First-principles data

adsorbate-free Co (0001) facet, surface Co atom (bonded to 9 Co, and to I of the adsorbate; 0.1 Å above the adsorbate-free surface's top heavy atom; one of 4 alike) beside intact adsorbed SiH2I2, adsorption density 1.19 nm⁻²; r2SCAN+rVV10 (remark: at best metastable, as a reacted form is lower); shortest bond length Co-Co 2.44 Å; longest bond length Co-Co 2.49 Å; bond length Co-I (to the adsorbate) 2.69 Å
m-hafnium dioxide, S_O–Ba_Hf complex, charge +1, spin 1/2, on the O site with 3 Hf at a mean 2.08 Å, about C1 symmetry, nucleus: S with 2 O at 1.66 to 2.02 Å, 3 Hf at 2.48 to 3.21 Å and 1 Ba at 2.84 Å, part of the defect and with the most spin; DD-PBE0 on HSE06 geometries (remark: this charge is never the stable one; the sign means little, as η is near 1); quadrupole coupling eQVzz/h of ³³S -47.8 MHz
gaseous SiBr(NMe2)2, name: bromobis(dimethylamido)silicon; binary-encounter-Bethe (BEB) theory on G0W0 levels//ωB97X-D3(BJ) (remark: not checked against measurements); total electron-impact ionization cross section at 50 eV 24.0 Å²; total electron-impact ionization cross section at 70 eV 24.9 Å²; total electron-impact ionization cross section at 100 eV 23.9 Å²; total electron-impact ionization cross section at 200 eV 18.5 Å²; total electron-impact ionization cross section at 500 eV 10.6 Å²; total electron-impact ionization cross section at 1000 eV 6.39 Å²
Rh at an Ti site in a-TiN, mean value over the sites sampled; DFT-r2SCAN (remark: not checked against measurements; a learned potential made the glass; only 2 sites gave a value; sites were chosen for an easy hop of the host's atom); binding energy to a neighbouring Ti vacancy (positive if they attract) -0.36 eV; activation energy of the vacancy hop relative to Ti's own (barrier difference less binding) -0.56 eV
reaction Al(CH3CH(CH2)CH3)3Cl* + ZrCl3* → Al(CH3CH(CH2)CH3)2Cl* + Zr(CH3CH(CH2)CH3)Cl3* on Al-terminated D023-ZrAl3(110); harmonic transition-state theory on rev-vdW-DF2 (remark: this method missed its lab check on barriers); log10 of the forward rate constant in s⁻¹ (200 °C, per site at unit coverages) 4.9; log10 of the forward rate constant in s⁻¹ (300 °C, per site at unit coverages) 6.1; log10 of the forward rate constant in s⁻¹ (400 °C, per site at unit coverages) 7.0; log10 of the backward rate constant in s⁻¹ (300 °C, per site at unit coverages) -1.1
amorphous In-Ga-Zn oxide (In:Ga:Zn = 1:1:4), O atom (bonded to 1 In, 1 Ga and 1 Zn; to 1 In, 1 Ga and 2 Zn without the defect; 3.85 Å from the defect) at interstitial H (charge +1; as a hydroxyl; nearest metals Zn at 2.4 Å, Ga at 2.4 Å, Zn at 2.6 Å, In at 2.7 Å and Ga at 2.8 Å); DFT-r2SCAN (remark: such values missed their lab check; a learned potential made the glass; includes a lasting rearrangement of the glass); quadrupole coupling C_Q of ¹⁷O 5.19 MHz; field-gradient asymmetry η 0.59
alpha-cristobalite SiO2 (101) surface carrying 4.9 × 10¹⁴ single silanols/cm², band of the O-H stretch of weakly hydrogen-bonded OH bonded to Si (one mode per cell) at the reacting site after the step Si-O-H* + HfCl4 → Si-O-HfCl3* + HCl (earlier: SiCl4 binds at O-H and loses Cl as HCl, then H2O replaces the grafted group's Cl with OH, releasing HCl (three times)), cell covering 1.6 square nanometres; DFT-PBEsol (remark: such values missed their lab check in r2SCAN+rVV10; the product may have lower forms); harmonic wavenumber 3341 cm-1
amorphous In-Ga-Zn-O (In:Ga:Zn = 3:1:2), O atom (bonded to 2 In, 1 Ga and 1 Zn; 3.04 Å from the defect) at an O vacancy holding two H (charge 0; as two H on metals; the missing O was bonded to 4 In; nearest metals In at 2.1 Å, In at 2.2 Å, In at 2.5 Å, In at 2.5 Å and Ga at 3.6 Å); DFT-r2SCAN (remark: not checked against measurements; a learned potential made the glass; with the core hole its sign may differ); initial-state O 1s binding-energy shift (relative to its element's mean in the defect-free film) 0.20 eV; initial-state O 1s binding-energy shift (relative to the same atom without the defect) -0.07 eV
amorphous InGaZnO4 with an amorphous SiO2 overlayer, O atom (bonded to 1 H at 1.02 Å, 1 Si at 1.67 Å and 1 In at 2.20 Å; bonded to the added H; 1.7 Å into the amorphous SiO2 from the interface) at an O vacancy with added H (charge +1; 1.3 Å into the amorphous SiO2 from the interface) in a stack; HSE06 ΔSCF (remark: atoms' shifts narrowly missed their lab check; one small model of the interface; includes a wider rearrangement of the stack; atoms move off their sites; the passivant doesn't stay bonded at the defect; a lower structure may be missing); core-level O 1s binding-energy shift (relative to the same atom without the defect) 1.39 eV
Si-substituted BAs (F-43m, 1.56% Si occupancy on the B site, 5.7×10²⁰ cm⁻³), periodic charge-neutral doping, pristine r2SCAN lattice constants, SOC not included; HSE06 on r2SCAN geometries (remark: not checked against measurements); band velocity relative to the undoped band's (corrected for the array's band folding, at the Fermi surface) 0.99; spectral weight kept by the unfolded band (at the Fermi surface) 95 %; share of the band on Si (at the Fermi surface) 3.2 %; share of the band on the replaced atom before doping (at the Fermi surface) 0.7 %
ordered Ga0.875Al0.125As (space group F-43m, #216), Hf_Al defect, ordered phase of the alloy; r2SCAN with HSE06 band edges (remark: such peaks were too low in GaN; this method missed its lab check on levels); emission peak if radiative (hole capture at charge 0) 1.24 eV
cubic boron arsenide, C_As–C_As complex, charge 0, Cs symmetry, local vibrational mode: the 12th highest of 12 found about its light atoms, in a phonon gap; DFT-r2SCAN (remark: the structure may be metastable in r2SCAN; further local modes may be missing); share of the mode's kinetic energy (on a B 1.59 Å from the defect's C) 0.45; share of the mode's kinetic energy (on the defect's C with the shorter distance to its nearest B) 0.21; share of the mode's kinetic energy (on the defect's C with the longer distance to its nearest B) 0.06; share of the mode's kinetic energy (on a B 1.81 Å from the defect's C) 0.05; share of the mode's kinetic energy (on a B 1.73 Å from the defect's C) 0.02; angle of the motion from a ⟨111⟩ direction (for the defect's C with the shorter distance to its nearest B) 14 degrees